r2SCAN+rVV10 run on monoclinic Pu2I2Cl3 (space group C2/m) finished: sizes of spin moments (with spin-orbit coupling, Pu) = 4.97 μB, net spin moment (with spin-orbit coupling) = 10.72 μB per formula unit
r²SCAN run on Fr3MnH6 (space group Fm-3m) finished: sizes of spin moments (with spin-orbit coupling, Mn) = 3.00 μB, net spin moment (with spin-orbit coupling) = 3.99 μB per formula unit